DFT results

| compound | symmetry | system | functional | electron band mass [m_0] |
|---|---|---|---|---|
| HfSnSiO6 | P2 | using the SnGeSiO6 cell parameters | DFT-LDA | 0.65 |